Task: estimate the GAM result for rhombohedral B$_{7}$P$_{2}$Bi$_{3}$Sb$_{2}$ in No. 160.
Answer: formation energy per atom 0.7 eV/atom

Task: estimate the rSCAN result for TaTi3Mo4 in Pmmm (remark: doubtful: it includes the strain energy of another functional's geometry).
Answer: formation energy per atom -0.1 eV/atom